Computed values

1. CaZnAs in C2/m, (1 1 0) surface, 11.6 Å thick: SG4 ionization potential 3.02 eV
2. AgZn4 in C2/m, (0 0 1) surface, 16.5 Å thick: PBEsol (remark: doubtful) DOS within ~0.2 eV of EF 0.249 states/eV per atom
3. Ba3Al2Sn2, (100) slab, approx. thickness 11 Å, Cd instead of the outermost Al: rev-vdW-DF2 theoretical Eg 0.00 eV
4. ScGa4AlN6 in P3m1, neutral N vacancy (site 4 of 6), 36-atom cell: r²SCAN net magnetic moment of the simulation cell (spin only) 1 μB, largest local magnetic moment (spin contribution) 0.159 μB
5. Zn2InSb2 in P-3m1, (10-11) surface, 13.4 Å thick: TASK work function φ 4.14 eV
6. Ca2PtGe2 in C2/m, neutral germanium vacancy defect (4-fold site), supercell size: 30 atoms, reference: pure elements: r²SCAN E_f 1.70 eV
7. TiPt7 in C2/m: HISS DOS within ~0.4 eV of EF 0.571 states/eV per atom
8. InGa3Al4SbAs7 in P1: r²SCAN formation energy per atom -0.47 eV/atom
9. Cd5HgSe5Te in Cm, neutral selenium vacancy defect (site 5 of 5), supercell size: 36 atoms, reference: pure elements: r²SCAN E_f 2.08 eV
10. Zr3RhGa5 in P31m, neutral interstitial rhodium, supercell size: 27 atoms, reference: pure elements: PBEsol E_f 2.36 eV
11. TiNbCAs in P63mc, neutral Nb vacancy, 32-atom cell, from the pure elements: r²SCAN E_f 4.59 eV
12. Sc4Pt3Ga in R-3m, (11-20) surface, 9.3 Å film: r²SCAN work function φ 3.66 eV
13. NiGaO3, (001) slab, ~9 Å slab cut parallel to {0001} of the hexagonal parent structure, with Al occupying the outermost Ga sites: HSE06 ionization potential 7.52 eV
14. Ga2Te2BrI in Cm: B3PW91 theoretical largest energy gap near the Fermi level 2.160 eV, theoretical occupied-unoccupied gap 2.160 eV
15. Sr2IrGa2 in C2/m, neutral strontium vacancy defect (next to 5 Ga and 3 Ir), supercell size: 30 atoms, reference: pure elements: HSE06 (remark: doubtful: it includes the strain energy of another functional's geometry) E_f 2.20 eV
16. Mg2HfGa5 in I4/mmm, (1 0 0) surface, 6.0 Å thick: HISS theoretical Eg 0.00 eV